Calculated properties

Task: estimate the r2SCAN result for Y2NiGe (P21/m).
Answer: ρ 5.90 g/cm^3, E_compound − E_competing phases 35 meV/atom, crystal binding energy relative to isolated atoms 4.92 eV atom⁻¹ and DOS at the Fermi level 0.26 per eV per atom

Task: estimate the r²SCAN+rVV10 result for CaLa2CoO6 (R-3, No. 148).
Answer: ρ 6.22 g/cm^3, E_compound − E_competing phases 9 meV/atom and crystal binding energy relative to isolated atoms 6.19 eV atom⁻¹

Q: What does r2SCAN give for Zr3Mn4Ge4 (Immm, No. 71)?
A: The ρ is 7.10 g/cm^3, the E_compound − E_competing phases is 42 meV/atom, the crystal binding energy relative to isolated atoms is 4.71 eV atom⁻¹ and the DOS at the Fermi level is 0.46 per eV per atom.

Task: estimate the r2SCAN result for Li2GeO3 (Cmc2_1, No. 36).
Answer: ρ 3.53 g/cm^3, E_compound − E_competing phases 5 meV/atom and crystal binding energy relative to isolated atoms 4.72 eV atom⁻¹
As measured, Li2GeO3 (Cmc21) has a density of 3.5 g/cm³ (single crystal, 293 K, ultrasonic velocity).

Task: estimate the r2SCAN result for spinel ZnFe2O4 (Fd-3m, No. 227).
Answer: ρ 5.36 g/cm^3, E_compound − E_competing phases 30 meV/atom and crystal binding energy relative to isolated atoms 4.81 eV atom⁻¹
Measurements on it find a density of 5.29 g/cm³ (spinel).

Q: What does r2SCAN give for GdFe4B (P6/mmm, No. 191)?
A: The ρ is 8.18 g/cm^3, the E_compound − E_competing phases is -7 meV/atom, the crystal binding energy relative to isolated atoms is 4.97 eV atom⁻¹ and the DOS at the Fermi level is 0.39 per eV per atom.

Task: estimate the rev-vdW-DF2 result for Te-I (spin-restricted).
Answer: ρ 6.33 g/cm^3 and DOS at the Fermi level 0.002 per eV per atom
Measurements on Te (trigonal, P3121) find a density of 6.2 g/cm³.

Task: estimate the r²SCAN+rVV10 result for CuCdGaS3 (Cm, No. 8).
Answer: ρ 4.64 g/cm^3, E_compound − E_competing phases 27 meV/atom and crystal binding energy relative to isolated atoms 3.65 eV atom⁻¹